First-principles data

Crystal, Symmetry, Method, Onset of direct absorption at 1 per μm [eV], Calculated onset above band gap [eV], Onset of direct absorption at 10 per μm [eV], Direct absorption at 589 nm [per μm], Efficiency of an ideal solar cell 0.5 μm thick by direct absorption [%]
Mg2AlO2(BO3), Pbam, r2SCAN shifted to the HSE06 gap, 7.36, 0.09, 8.02, 0.00, 0.0
strontium nickelate (SrNiO3), P63mc, r2SCAN+U shifted to the HSE06 gap, 3.50, 0.44, 3.69, 0.00, 1.2
Ra2SrS3, P-3m1, r2SCAN+rVV10 shifted to the HSE06 gap, 3.43, 0.17, 3.75, 0.00, 1.5
K2Mn(CO3)2, R-3m, r2SCAN+U shifted to the HSE06 gap, 5.97, 0.65, 6.26, 0.00, 0.0
SrCaSe2, P4/mmm, r2SCAN+rVV10 shifted to the HSE06 gap, 3.64, 0.62, 3.89, 0.00, 0.8
RbAuO2, Cmcm, r2SCAN shifted to the HSE06 gap, 4.37, 1.09, 4.63, 0.00, 0.1
KNbWO6, Ima2, r2SCAN shifted to the HSE06 gap, 4.76, 0.09, 4.87, 0.00, 0.0
GdO(OH), P21/m, r2SCAN shifted to the HSE06 gap, 5.97, 0.47, 6.20, 0.00, 0.0